{"compound": "tetragonal Ba2FeGe2O7 (110)", "space_group": "P-421m, #113", "system": "outermost layer GeO, subsurface 2 O, from the bulk band edges", "method": "r2SCAN+U", "EA [eV]": 2.77}
{"compound": "orthorhombic CsErS4Si (011)", "space_group": "P212121, #19", "system": "outermost layer S (out of 3 S), subsurface a half layer of Er, S, Si, 2 S (out of 3 S) and Cs, from the bulk band edges", "method": "HSE06 hybrid DFT", "remark": "4f levels left out", "EA [eV]": 2.46}
{"compound": "orthorhombic Au2BaSiTe4 (001)", "space_group": "I222, #23", "system": "outermost layer AuTe2, subsurface BaSi, from the bulk band edges", "method": "HSE06 hybrid DFT", "EA [eV]": 4.30}
{"compound": "monoclinic InAl2Sb3 (indium aluminum antimonide)", "space_group": "Cc, #9", "system": "(010)-oriented surface, outermost layer InAlSb2, subsurface Al2Sb2, from the bulk band edges", "method": "HSE06 hybrid DFT", "EA [eV]": 3.46}
{"compound": "monoclinic antimony phosphate (SbPO4)", "space_group": "P21/m, #11", "system": "(001)-oriented surface, outermost layer Sb, subsurface 2 O, from the bulk band edges", "method": "HSE06 hybrid DFT", "EA [eV]": 1.42}
{"compound": "tetragonal Ca3Ti2O7 (calcium titanium oxide)", "space_group": "I4/mmm, #139", "system": "(001)-oriented surface, outermost layer CaO, subsurface TiO2, from the bulk band edges", "method": "r2SCAN meta-GGA", "EA [eV]": 2.40}
{"compound": "monoclinic O8P2SrV (101)", "space_group": "C2/m, #12", "system": "outermost layer 2 O, subsurface 2 O and P, from the bulk band edges", "method": "r2SCAN+U", "EA [eV]": 5.64}
{"compound": "CaIn2HfO6", "space_group": "R3", "system": "(01-12) surface, ending in O over O and 2 In, from the bulk band edges", "method": "r2SCAN meta-GGA", "EA [eV]": 3.34}
{"compound": "tetragonal Ti3Pt4Bi2Sb2 (titanium platinum bismuth antimonide)", "space_group": "I-42m, #121", "system": "(101)-oriented surface, outermost layer Pt, subsurface Sb, from the bulk band edges", "method": "r2SCAN meta-GGA", "EA [eV]": 3.95}
{"compound": "tetragonal ZnMnAl4Se8 (zinc manganese aluminum selenide)", "space_group": "P-4, #81", "system": "(100)-oriented surface, outermost layer 2 Se (out of 3 Se), subsurface MnAl2, from the bulk band edges", "method": "r2SCAN+rVV10", "EA [eV]": 4.30}
{"compound": "Cs2IrCl6", "space_group": "Fm-3m", "system": "(110) surface, ending in 2 Cl over Cs2IrCl2, from the bulk band edges", "method": "r2SCAN+rVV10", "EA [eV]": 6.12}
{"compound": "orthorhombic O5SiZn2 (110)", "space_group": "Imm2, #44", "system": "outermost layer a half layer of O, subsurface ZnO, from the bulk band edges", "method": "r2SCAN meta-GGA", "EA [eV]": 4.22}
{"compound": "monoclinic As4Si2Sr3 (001)", "space_group": "C2/c, #15", "system": "outermost layer Si, subsurface As, from the bulk band edges", "method": "HSE06 hybrid DFT", "EA [eV]": 2.89}
{"compound": "CaGe2O5", "space_group": "Pbam", "system": "(010) surface, ending in half a plane of Ge2O2 over O, from the bulk band edges", "method": "HSE06 hybrid DFT", "EA [eV]": 4.31}
{"compound": "cubic InAl3As4 (indium aluminum arsenide)", "space_group": "P-43m, #215", "system": "(110)-oriented surface, outermost layer As, subsurface 2 Al, from the bulk band edges", "method": "r2SCAN meta-GGA", "EA [eV]": 3.66}
{"compound": "tetragonal Ca3ZnO4 (calcium zinc oxide)", "space_group": "P4/mmm, #123", "system": "(210)-oriented surface, outermost layer CaZnO2, subsurface Ca2O2, from the bulk band edges", "method": "HSE06 hybrid DFT", "EA [eV]": 0.87}
{"compound": "triclinic Ca2O8Se3 (001)", "space_group": "P-1, #2", "system": "outermost layer O, subsurface SeO, from the bulk band edges", "method": "HSE06 hybrid DFT", "EA [eV]": 2.32}
{"compound": "orthorhombic KMgPO4·H2O (010)", "space_group": "Pmn21, #31", "system": "outermost layer K, subsurface O, from the bulk band edges", "method": "HSE06 hybrid DFT", "EA [eV]": -0.95}
{"compound": "Ba3Mn2O8", "space_group": "R-3m", "system": "(01-12) surface, ending in O over Ba, from the bulk band edges", "method": "HSE06 hybrid DFT", "EA [eV]": 2.22}
{"compound": "tetragonal Al3CuP2Se2 (114)", "space_group": "P-4m2, #115", "system": "outermost layer Al3CuP2Se2, subsurface Al3CuP2Se2, from the bulk band edges", "method": "r2SCAN meta-GGA", "EA [eV]": 3.87}
{"compound": "tolovkite (IrSSb)", "space_group": "P213, #198", "system": "(111)-oriented surface, outermost layer 3 Sb, subsurface S, from the bulk band edges", "method": "r2SCAN meta-GGA", "EA [eV]": 3.67}
{"compound": "BaRh2Ge4S6", "space_group": "Pbca", "system": "(001) surface, ending in GeS over Ge, from the bulk band edges", "method": "r2SCAN meta-GGA", "EA [eV]": 3.79}
{"compound": "Ca6ZrSe8", "space_group": "Fm-3m", "system": "(100) surface, ending in Se over Ca4Se2, from the bulk band edges", "method": "HSE06 hybrid DFT", "EA [eV]": 2.86}
{"compound": "triclinic Rb2UO2Cl4·2H2O (010)", "space_group": "P-1, #2", "system": "outermost layer Cl, subsurface H, from the bulk band edges", "method": "HSE06 hybrid DFT", "EA [eV]": 3.84}
{"compound": "hexagonal C6Cs2N9Na (21-30)", "space_group": "P63/m, #176", "system": "outermost layer 0.5 N (out of 2 N), subsurface C, N (out of CN2), 0.5 N (out of NaN), C, N (out of CN2), Cs, a half layer of N and C, from the bulk band edges", "method": "r2SCAN meta-GGA", "EA [eV]": 1.54}
{"compound": "tetragonal Mg5Se4Te (100)", "space_group": "I-4m2, #119", "system": "outermost layer Mg5Se4Te, subsurface Mg5Se4Te, from the bulk band edges", "method": "HSE06 hybrid DFT", "EA [eV]": 3.34}
{"compound": "monoclinic LuCu2O4 (lutetium copper oxide)", "space_group": "C2/c, #15", "system": "(111)-oriented surface, outermost layer O, subsurface O and LuO, from the bulk band edges", "method": "HSE06 hybrid DFT", "EA [eV]": 4.64}
{"compound": "trigonal Al4Cr2O9 (aluminum chromium oxide)", "space_group": "P-3c1, #165", "system": "(0001)-oriented surface, outermost layer Cr, subsurface 3 O, from the bulk band edges", "method": "HSE06 hybrid DFT", "EA [eV]": 0.11}
{"compound": "monoclinic MoNaO5Sb (100)", "space_group": "P21/c, #14", "system": "outermost layer O, subsurface Na, from the bulk band edges", "method": "HSE06 hybrid DFT", "EA [eV]": 3.11}
{"compound": "orthorhombic O15S2Sb6 (110)", "space_group": "Ccc2, #37", "system": "outermost layer a half layer of O, subsurface S (out of OS), O, O (out of OS), O, Sb, a half layer of O and Sb, from the bulk band edges", "method": "r2SCAN meta-GGA", "EA [eV]": 4.56}
{"compound": "tetragonal AlCuO6Te (110)", "space_group": "P42nm, #102", "system": "outermost layer 3 O, subsurface Cu2Al2Te2O6, from the bulk band edges", "method": "r2SCAN meta-GGA", "EA [eV]": 6.77}
{"compound": "Cu2CdGeTe2Se2", "space_group": "C2", "system": "(001) surface, ending in half a plane of Cd over Te, from the bulk band edges", "method": "HSE06 hybrid DFT", "EA [eV]": 4.42}